First-principles data

CaSnF6 (space group R-3) by r2SCAN+rVV10 => mean atomic volume 15.0 Å^3/atom
beryllium tungstate (space group P2/c) by r2SCAN => mean atomic volume 10.5 Å^3/atom
Sr4Mo4O11 (space group P4/mmm) by r2SCAN => magnetic moment per atom 0.00 μB/atom
hexagonal tantalum disilicide(20-21) by r2SCAN => work function 4.43 eV [experiment: TaSi2 (P6222): work function 4.71 eV (298 K)]